Crystal, Theory, Remark, Hole barrier from the first layer into the second [eV]
"β-Ga2O3/β-Al1.25In0.5Ga0.25O3 heterojunction, (010) orientation, at the in-plane lattice constant of β-Ga2O3", a dielectric-dependent hybrid + spin-orbit coupling, this method failed a lab check: barrier for holes, 0.121